compound, symmetry, system, method, remark, result
non-crystalline In–Ga–Zn oxide with [In]:[Ga]:[Zn] = 2:1:1, -, "O atom (bonded to 3 In and 1 Ga; 3.88 Å from the defect) at interstitial H (charge +1; as a hydroxyl; nearest metals Ga at 2.5 Å, In at 2.6 Å, In at 2.6 Å, Zn at 2.8 Å and In at 2.9 Å)", HSE06 on r2SCAN geometries, such values missed their lab check; a learned potential made the glass, quadrupole coupling C_Q of ¹⁷O 2.95 MHz
appearance of Br⁺ from gaseous AsF2Br under electron impact (co-products: AsF2 + 2 e⁻), -, -, B2GP-PLYP-D3(BJ)//ωB97X-D3(BJ), not checked against measurements, thermochemical threshold energy at 0 K 14.48 eV
[Co(C4H4O4)(H2O)5] species in an aqueous medium, -, "octahedral, quartet, ligand bound by 1 carboxyl O; ligand, in any protonation state: succinate", ωB97M-V/SMD//B3LYP-D4 with no outer waters, -, Wiberg bond order from Co to the ligand's carboxyl O 0.20; lowest Wiberg bond order from Co to water 0.15; highest Wiberg bond order from Co to water 0.17
amorphous SiO2 with 4.1×10¹⁴ OH/cm², -, "reaction O-H* + MoOCl4 → O-MoOCl3* + HCl at a full inhibitor layer of butylphosphonic acid (bound by BuPO3H2 + OH* → PC4H10O3* + H2O; 3.4 per nm²), less one molecule per cell,, 1.45 nm² cell", optB88-vdW//r2SCAN+rVV10, not checked against measurements; one patch of a glass that a learned potential made; the slab has a lower form, "transition-state energy (relative to the separated reactants) 0.55 eV; activation barrier (from the adsorbed state) 2.11 eV; shift of the transition-state energy by the inhibitor (inhibited less uninhibited surface, each at its best site) 0.97 eV; reaction energy (from the separated reactants to the adsorbed products) -0.33 eV; reaction energy (from the separated reactants to the separated products) -0.12 eV"
amorphous In-Ga-Zn oxide (In:Ga:Zn = 3:2:1), -, "Zn atom (bonded to 4 O; 3.76 Å from the defect) at an O vacancy (charge 0; the missing O was bonded to 2 In and 1 Ga; nearest metals In at 1.7 Å, In at 1.8 Å, Ga at 2.4 Å, In at 3.0 Å and Ga at 3.4 Å)", LAK on r2SCAN geometries, such values missed their lab check; a learned potential made the glass, quadrupole coupling C_Q of ⁶⁷Zn 21.1 MHz
copper, "Fm-3m, cubic", "Ti_Cu–P_Cu defect pair, 108-site supercell, 4.45 Å apart, on lattice sites 4.37 Å apart, sharing 2 host neighbours", RPBE on rescaled r2SCAN geometries, the same calculation in r2SCAN missed its lab check on indium's pairs in Cu and Ag, binding energy (positive if they attract) 0.039 eV
interstitial H in non-crystalline Ga2O3, -, -, hybrid DFT (HSE06), a learned potential made the glass; not checked against measurements; the RPA puts such levels lower in energy, "standard deviation over samples of the transition level (+1/-1, between each charge's most stable site, counting only the hydride at -1) 0.18 eV; standard deviation over samples of the transition level (+1/-1, between each charge's most stable site) 0.15 eV"
reaction Mo(PhMe)2(g) + 3 (CH3)3CNH2(g) → Mo(s) + 3 CH3C(CH2)CH3(g) + 3 CH3CN(g) + 4 C2H4(g), -, -, RPBE//rev-vdW-DF2, "this method missed its lab check, putting depositions too far uphill", electronic reaction energy 4.01 eV; reaction free energy with each gas at 1 bar (200 °C) -1.85 eV; reaction free energy with each gas at 1 bar (300 °C) -2.93 eV; reaction free energy with each gas at 1 bar (400 °C) -4.00 eV
Ru(0001) with 1.0 O per nm² on its terrace, -, "etch step *RuO2 + *O → RuO3(g) (the Ru is an adatom, and takes O from the terrace), 1.01 nm² cell", r2SCAN+rVV10, -, zero-point correction to the activation barrier -0.03 eV; zero-point correction to the reaction energy (to the separated products) -0.05 eV
HfCl4 adsorbed on bare β-Si3N4(10-10), -, "coverage 0.76 per nm², intact", RPA+rSE@PBEsol//r2SCAN+rVV10, "not checked against measurements; partly dissociated, with a bond stretched by over 18%; at best metastable, as a reacted form is lower in r2SCAN+rVV10", adsorption energy (negative if bound) -2.03 eV
gas-phase dissociation SiMe3(OMe) → SiMe3 + OCH3, -, -, B2GP-PLYP-D3(BJ)//ωB97X-D3(BJ), not checked against measurements, bond dissociation energy at 0 K 5.03 eV
IGZO, "P2/m, monoclinic", "Al_Ga–F_i complex, Ga and Zn ordered in rows, charge +2, spin 3/2, about C1 symmetry, nucleus: Al with 5 O at 1.82 to 1.96 Å and 1 F at 1.84 Å, part of the defect, 1.96 Å from the atom with the most spin", hybrid DFT (HSE06), the isotropic part lacks core polarization, isotropic ²⁷Al hyperfine coupling a -9.76 MHz; axial ²⁷Al hyperfine coupling b (A∥ = a + 2b) 0.64 MHz
SrTiO3–BaZrO3 perovskite superlattice with (001) orientation, -, "3 and 1 cation planes in turn, stress-free, space group Pc, pseudocubic axes a ≤ b", DFT-PBEsol, "the same calculation in r2SCAN+rVV10 missed its lab check; the cell is polar, so this may be a frozen ferroelectric's response; omits the quantum motion that keeps real SrTiO3 non-polar", soft-mode frequency along a 131 cm-1; soft-mode frequency along b 131 cm-1; soft-mode frequency along c 149 cm-1; soft-mode share of the ionic permittivity along a 0.11; soft-mode share of the ionic permittivity along b 0.11; soft-mode share of the ionic permittivity along c 0.33
reactant complex for the gas-phase reaction of WCl5 with Si(O)(OSiH3)2 to form W(OSiCl(OSiH3)2)Cl4, -, "doublet; second reactant: a molecular model of a silanone, which is an Si=O; surface modeled: silica", ωB97X-D3(BJ), -, net spin population on the first reactant's atoms 0.98
4H-SiC, P63mc, "O on C's site next to Ti on Si's site, 4H polytype, charge 0, Cs symmetry", PBEsol at r2SCAN's lattice, the ground state's spin is unsure, mean distance from O to 2 Si neighbours (for the defect's O) 1.707 Å
"H2S/zb-ZnS(110) (one molecule per top-layer Zn, 1/3 dissociated into SH and H)", -, "band of the torsion of SH2 bonded to Zn (2 modes per cell), 1.2 nm² cell", rev-vdW-DF2, -, harmonic wavenumber (intensity-weighted mean) 334 cm-1
in-layer S interstitial defect in free-standing ML 2H-MoS2, -, -, hybrid DFT (HSE06), "the same atoms are lower as another defect; such sites, shapes and spins missed their lab check", net spin moment (charge +2) 0.0 μB; net spin moment (charge +1) 1 μB; net spin moment (charge 0) 0.0 μB; net spin moment (charge -2) 2 μB
monoclinic (P21/c) HfO2 with Al on 6.25% of the cation sites and compensating vacancies on 1.56% of the O sites, -, "stress-free, one quasi-random Hf30Al2O63 cell", HSE06 on r2SCAN+rVV10 geometries, not checked against measurements, calculated band gap (counting any defect levels) 5.7 eV
gas-phase reaction Al(dmap)Cl2 → AlCl2 + dmap, -, dmap: 1-dimethylamino-2-propoxide, a collision-limit estimate on PBE0-D3(BJ) with Lindemann falloff, not checked against measurements, "log10 of an upper bound on the rate constant in s⁻¹ (300 °C, in 100 Pa of N2) -30.6"
Ta/N co-doped SrTiO3 perovskite (1 Ta replacing Ti and 1 N replacing O per 8 f.u.), -, "lowest arrangement found, stress-free, space group P1", DFT-PBEsol, not checked against measurements, "lowest zone-center optical phonon (40-atom cell, no LO-TO splitting) 40 cm-1; highest zone-center optical phonon (40-atom cell, no LO-TO splitting) 924 cm-1"
bare W(110), -, "surface W atom (bonded to 10 W, and to Si and Cl of the adsorbate; 0.1 Å above the adsorbate-free surface's top heavy atom; one of 2 alike) beside reacted SiH2Cl2 (split into SiH2 (on W) and 2 × Cl (on W)), coverage 0.88 per nm²", r2SCAN ΔSCF on r2SCAN+rVV10 geometries, "its lab check passed, but had no case like this; other products may be lower", "core-level W 4f7/2 binding energy (from the Fermi level, calibrated to one measured line) 31.30 eV; core-level W 4f7/2 binding-energy shift (relative to the substrate's own line) -0.09 eV; initial-state part of the W 4f7/2 shift (relative to the substrate's own line) 0.02 eV; final-state (screening) part of the W 4f7/2 shift (relative to the substrate's own line) -0.11 eV"
appearance of I⁺ from gaseous WI6 under electron impact (co-products: WI5 + 2 e⁻), -, -, r2SCAN-D4//ωB97X-D3(BJ), "not checked against measurements; includes a large, rough spin-orbit shift; the neutral has a lower form", thermochemical threshold energy at 0 K 11.33 eV
gas-phase reaction Ti(NMe2)3(OMe) → TiH(NMe2)3 + HCHO, -, -, ωB97M-V//PBE0-D3(BJ), not checked against measurements, reaction enthalpy at 298 K 238.9 kJ/mol; Gibbs energy of reaction at 298 K and 1 bar 200 kJ/mol; Gibbs energy of reaction at 500 K and 1 bar 170 kJ/mol; Gibbs energy of reaction at 700 K and 1 bar 139 kJ/mol
reaction Cu(CF3C(O)CC(CF3)O)(vtms)* → Cu(vtms)* + CF3C(O)CC(CF3)O* on Al-terminated θ-CuAl2(001), -, "vtms: vinyltrimethylsilane, SiC5H12", harmonic transition-state theory on r2SCAN+rVV10//rev-vdW-DF2, the same calculation in rev-vdW-DF2 missed its lab check on barriers, "log10 of the forward rate constant in s⁻¹ (200 °C) 5.9; log10 of the forward rate constant in s⁻¹ (300 °C) 7.3; log10 of the forward rate constant in s⁻¹ (400 °C) 8.3; log10 of the backward rate constant in s⁻¹ (300 °C, per site at unit coverages) 1.9"
amorphous In-Ga-Zn oxide (In:Ga:Zn = 5:1:3), -, "In atom (neighbours O at 2.03, 2.10, 2.25 and 2.26 Å; H at 1.85 Å; nearest metal Zn at 3.10 Å; 1.85 Å from the defect) at an O vacancy holding one H (charge +1; as H on metal; the missing O was bonded to 3 In and 1 Zn; nearest metals In at 1.9 Å, In at 2.5 Å, In at 2.5 Å, Zn at 2.6 Å and In at 3.3 Å)", HSE06 ΔSCF on r2SCAN geometries, "not checked against measurements; a learned potential made the glass; includes a lasting rearrangement of the glass; without the cell's charged background, about 0.2 eV higher per unit of positive charge", core-level In 3d binding-energy shift (relative to its element's mean in the defect-free film) 0.20 eV
a free-standing (111) film of 5 cation layers cut from polar orthorhombic (Pca21) HfO2, -, "polar axis c, with 1 × (O added as a peroxide) on each face per 45 Å² cell", r2SCAN+rVV10, not checked against measurements; includes the effect of the field from its faces' net charge, excess stress per face along the cell's 7.11 Å edge (positive if tensile) 3.70 N/m; excess stress per face perpendicular to the cell's 7.11 Å edge (positive if tensile) 3.36 N/m; magnitude of the shear excess stress per face along the cell's 7.11 Å edge 0.13 N/m
MnP-type nickel monosilicide, "Pnma, orthorhombic", "Mn_Ni–V_Ni complex, in the lowest form on its migration path", DFT-PBEsol, a rival form or path lies close; not checked against measurements, lowest principal value of the elastic dipole (positive if it expands the crystal) -7.5 eV; middle principal value of the elastic dipole (positive if it expands the crystal) -4.5 eV; highest principal value of the elastic dipole (positive if it expands the crystal) -1.8 eV
one Li atom on a free-standing octahedral (1T) PtS2 monolayer missing one S atom from its upper face, -, -, rev-vdW-DF2 on r2SCAN+rVV10 geometries, not checked against measurements, barrier to pass through the sheet from where it lands (from above) 1.89 eV; barrier to pass through the sheet from where it lands (from below) 1.96 eV
"Ca-substituted wurtzite Al0.67Sc0.33N, 12.5% on cation sites, with 4.17% of N sites vacant to compensate", -, "stress-free, one quasi-random Al26Sc16Ca6N46 cell", r2SCAN+rVV10, -, effective coordination number of N 3.6; mean bond length of N 1.966 Å
aqueous equilibrium [GeCl(OH)3] + Cl⁻ + H⁺ ⇌ [GeCl2(OH)2(H2O)], -, -, r2SCAN-D4/SMD//B3LYP-D4 with no outer waters and a literature proton hydration energy, "not checked against measurements, and ωB97M-V/SMD's mean absolute error on binding constants is 8.1 log units", log10 of the equilibrium constant at 25 °C 1.5
the aqueous cleavage of the Si-N bond of Si(NH2)3-NHSi(NH2)3 (a cluster model of silicon nitride) by HF2⁻, -, "3 further explicit waters, etchant at 1 mol/L, associative path", r2SCAN-D4/SMD//B3LYP-D4, "this method missed its lab check; the change with temperature is unreliable; probably overstates the barrier, as another protonated group would leave first; ωB97M-V's Si-N barriers are far below those from measured etch rates", "log10 of the Eyring rate per bond in s⁻¹ (80 °C, 1 mol/L of etchant) 5.8"
[Co(C2H8N2)(H2O)4]2+ (solvent: water), -, "octahedral, quartet, ligand bound by 2 amine N; ligand, in any protonation state: ethylenediamine", B3LYP-D4/C-PCM with no outer waters, -, highest harmonic wavenumber 3830 cm-1